First-principles data

When the niobium-sulfur pair (Nb$_{Hf}$–S$_{O}$) in monoclinic HfO$_{2}$ in P2$_{1}$/c (charge -1, spin 1, on the O site with 3 Hf at a mean 2.08 Å, about C1 symmetry, nucleus: Nb with 6 O at 2.16 to 2.25 Å and 1 S at 2.34 Å, part of the defect and with the most spin) is calculated with DD-PBE0 on HSE06 geometries, the net spin within the atom's Voronoi cell is 1.431 electrons.

When C on Si's site next to Ti on Si's site in 4H-SiC in P63mc (4H polytype, charge -1, spin 1/2, on the quasi-cubic site of Si and the quasi-cubic site of Si, about C1 symmetry, nucleus: Si with 4 C at 1.83 to 1.90 Å, 3.16 Å from the atom with the most spin) is calculated with DD-PBE0 on HSE06 geometries, the net spin within the atom's Voronoi cell is 0.013 electrons.